Calculated properties

1. a single Zr adatom at a close-packed step of Ir(100): RPBE energy change for attachment to the step from the lower terrace, relative to the terrace site -0.363 eV
2. single Cu atom adsorbed at an A-type, square-microfaceted step of Re(0001): RPBE energy change for attachment to the step from the lower terrace, relative to the terrace site -0.600 eV